Simulation summary

HSE06+D3(BJ) predicts that C₅H₅Br₂N [Pca2₁] (at a pressure of 6 GPa) has a computed lowest direct bandgap of 3.015 eV.
GLLB-SC gives AlInCaSe₄ [I-4] ((100) in-plane biaxial strain of +2%) a computed lowest direct bandgap of 4.170 eV.
r²SCAN+D3(BJ) gives C4H10N2O4 [P21/c] a computed lowest direct bandgap of 3.333 eV.
HSE06+D3 gives C₇H₆N₄Te [P-1] a computed lowest direct bandgap of 2.515 eV.